Simulation summary

[r2SCAN+rVV10] SrC4H4O6·H2O (P21, No. 4): formation energy per atom = -1.2 eV atom⁻¹